* third transition state in the aqueous cleavage of the Si-N bond of Si(OSiH3)(NH2)2-NHSiH3 (a cluster model of silicon oxynitride) by H3PO4 with H3O⁺, 3 further explicit waters, etchant at 1 mol/L, its parts already together, associative path; at this point: H transfer: ωB97M-V/SMD//B3LYP-D4 Wiberg bond index (WBI) for the Si-N bond to the departing group 0.68, central Si atomic charge (IAO) 1.74 e, partial charge on the leaving nitrogen from intrinsic atomic orbital analysis -1.19 e
* amorphous Ga-Zn-O with Ga:Zn = 1:1, O atom (neighbours Zn at 1.89 Å (which has 4 O), Zn at 1.91 Å (4 O), Zn at 2.01 Å (4 O), Zn at 2.03 Å (4 O)), defect-free quenched configuration #3, spectral broadening 1 eV, measured ZnO peak used as the energy calibration standard: r2SCAN with half a core hole (remark: not checked against measurements; a learned potential made the glass) O K-edge XAS peak cross-section (1st of 2 peaks) 0.65 Mb, oxygen K-edge photoabsorption cross section at peak 2 of 2 1.32 Mb
* amorphous Ga-Zn-O with Ga:Zn = 2:1, Zn atom (bonded to 4 O; 2.52 Å from the defect) at interstitial H (charge -1; as a hydroxyl; nearest metals Ga at 2.5 Å, Zn at 2.5 Å, Zn at 2.5 Å, Zn at 2.6 Å and Ga at 2.7 Å): r²SCAN (remark: not checked against measurements; a learned potential made the glass; metals trap two of the electrons; includes a lasting rearrangement of the glass; without the cell's charged background, about 0.2 eV higher per unit of positive charge; with the core hole its sign may differ) initial-state Zn 1s core-level binding energy shift relative to the Zn average in the defect-free film 0.21 eV, Zn 1s binding energy shift in the initial-state approximation, relative to the same atom without the defect 0.25 eV
* Mn5 cluster on freestanding monolayer MoS2 with one in 16 top S atoms missing, lowest-energy structure found, unreacted with the surface: rev-vdW-DF2 (remark: the same calculation in r2SCAN+rVV10 missed its lab check; rests on an intact structure that is metastable against reacting with the surface) binding energy per atom relative to free atoms (positive = bound) 2.53 eV
* the gas-phase protolysis Ga(C2H5)2(NH2) + NH3 → Ga(C2H5)(NH2)2 + C2H6: transition-state theory with Eckart tunneling on CCSD(T)//ωB97X-D3(BJ) (remark: the same calculation in ωB97M-V missed its lab check on rates; its basis overbinds saddles with such heavy atoms, so the barrier is probably too low) log10 of the bimolecular rate constant in cm³/(molecule·s) at 100 °C (high-pressure limit) -25.7, log10 of the bimolecular rate constant in cm³/(molecule·s) at 200 °C (high-pressure limit) -23.2, log10 of the bimolecular rate constant in cm³/(molecule·s) at 300 °C (high-pressure limit) -21.5, log10 of the bimolecular rate constant in cm³/(molecule·s) at 400 °C (high-pressure limit) -20.1
* SiH4* → SiH3* + H* on Si-terminated PtSi(011) (b < a < c) with 5.7 F nm⁻² preadsorbed, 1.58 nm² surface supercell: rev-vdW-DF2 (remark: this method missed its lab check on clean surfaces' barriers; the layer has a lower arrangement that the search missed; the surface itself rearranges; counts from the reactant's rearranged layer; any barrier to entering the layer is left out) transition-state energy relative to the gas-phase reactant 0.24 eV
* polar Pca2₁ phase of Hf0.25Zr0.75O2 with 6.25 cat.% Ga and compensating vacancies on 1.56% of O sites, fully relaxed, one Zr23Hf7Ga2O63 SQS, lowest unconstrained polarization switching pathway found for 32 f.u.: HSE06 on r2SCAN+rVV10 geometries calculated energy band gap (at the transition state) 5.14 eV
* monoclinic hafnia [P21/c], nearest-neighbor Sr_Hf–W_Hf pair, defect charge +1, electron spin 1/2, point symmetry ~C1: r2SCAN on HSE06 geometries (remark: this charge is never the stable one) net spin magnetization summed over all Hf sites -0.03 electrons, net spin magnetization summed over all O sites 1.01 electrons, net spin magnetization summed over all Sr sites 0.02 electrons, net spin magnetization summed over all W sites 0.00 electrons